Simulation summary

1. YCd2SbO6 in No. 146, neutral Y vacancy, 40-atom supercell, referenced to the pure elements: r2SCAN+D3(BJ)-ATM (remark: doubtful: it includes the strain energy of another functional's geometry) defect formation energy 14.52 eV
2. NbW3S6Se2 in P-6m2, neutral Se vacancy, 36-atom cell, from the pure elements: rVV10 defect formation energy 1.89 eV
3. VNi2Al3 in P4/mmm, neutral Al vacancy (13-fold site), 24-atom cell, from the pure elements: r²SCAN defect formation energy 3.15 eV
4. Ga6NP5 in No. 21, neutral P vacancy (site 2 of 3), 24-atom supercell, referenced to the pure elements: SCAN+rVV10 (remark: doubtful: it includes the strain energy of another functional's geometry) defect formation energy 3.21 eV
5. ordered GeS0.5Te0.5 in No. 9, neutral Li interstitial defect, 32-atom supercell, referenced to the pure elements: LDA (remark: doubtful: it includes the strain energy of another functional's geometry) defect formation energy -0.42 eV
6. MnRh2Ga4 in No. 123, neutral antisite Rh on the Ga sublattice, 28-atom supercell, referenced to the pure elements: PBEsol defect formation energy 1.26 eV
7. Ba2Pt4Ga3Sb in No. 21, neutral Ga vacancy (4-fold site), 30-atom supercell, referenced to the pure elements: HSE06 (remark: doubtful: it includes the strain energy of another functional's geometry) defect formation energy 1.12 eV
8. CaLa4Te5 in No. 87, neutral C interstitial defect, 30-atom supercell, referenced to the pure elements: SOGGA (remark: doubtful: it includes the strain energy of another functional's geometry) defect formation energy 1.41 eV
9. Hf2Ti6C5 in No. 8, neutral Hf vacancy (3-fold site), 26-atom supercell, referenced to the pure elements: PBEsol defect formation energy 4.59 eV
10. Zr2TiS6, neutral S vacancy (next to 1 Ti and 2 Zr) in a sheet, 27-atom supercell, referenced to the pure elements: PBEsol (remark: doubtful) defect formation energy 2.40 eV
11. Hf2TaSe6, neutral Hf vacancy in a sheet, 27-atom supercell, referenced to the pure elements: PET-MAD-S 1.6 (machine-learned potential) defect formation energy 5.50 eV
12. Si7Ge2Sn5 in No. 1, neutral Sn vacancy (site 1 of 5), 42-atom supercell, referenced to the pure elements: SG4 (remark: doubtful: it includes the strain energy of another functional's geometry) defect formation energy 1.61 eV
13. HfNbTi3C5 in No. 107, neutral C vacancy (next to 6 Ti), 50-atom supercell, referenced to the pure elements: PET-MAD-S 1.6 (machine-learned potential) defect formation energy 0.77 eV
14. Mg14MnGa in No. 187, neutral Mg vacancy (next to 10 Mg and 2 Mn), 48-atom supercell, referenced to the pure elements: MACE-MPA-0 (machine-learned potential) defect formation energy 0.91 eV
15. Mg15Sb in No. 187, neutral Mg vacancy (site 2 of 5), supercell of 48 atoms, under antimony-rich conditions: r2SCAN+SOC (remark: doubtful: it includes the strain energy of another functional's geometry) defect formation energy 0.97 eV
16. YPt6Ga in No. 123, neutral antisite Ga on the Y sublattice, 32-atom supercell, referenced to the pure elements: r²SCAN defect formation energy 2.72 eV
17. YRhPt2 in No. 123, neutral Y interstitial, 32-atom supercell, referenced to the pure elements: r²SCAN (remark: doubtful: the cell, or its vacuum, may be too small for this result) defect formation energy 1.98 eV
18. LiRuF6 in P312, neutral F vacancy, 24-atom cell, from the pure elements: PBEsol defect formation energy 3.47 eV
19. Ti5TaAl2C4 in No. 164, neutral Ti vacancy (site 3 of 3), 48-atom supercell, referenced to the pure elements: PBEsol defect formation energy 7.96 eV
20. BaCaZn2Ge2 in P-3m1, neutral Ca vacancy, 24-atom cell, from the pure elements: r²SCAN defect formation energy 3.49 eV
21. Hf2SnS6, neutral Hf vacancy in a sheet, 36-atom supercell, referenced to the pure elements: PBEsol defect formation energy 6.75 eV
22. Hf2TiInN in No. 123, neutral O interstitial defect, 30-atom supercell, referenced to the pure elements: r²SCAN (remark: doubtful: it includes the strain energy of another functional's geometry) defect formation energy -3.69 eV
23. TaNbC2 in P31m, neutral Nb vacancy (3-fold site), 36-atom cell, from the pure elements: r²SCAN defect formation energy 2.60 eV
24. Y3PtNi8 in No. 8, neutral antisite Y on the Ni sublattice (site 3 of 4), 36-atom supercell, referenced to the pure elements: PET-OMat-S (machine-learned potential) defect formation energy 1.43 eV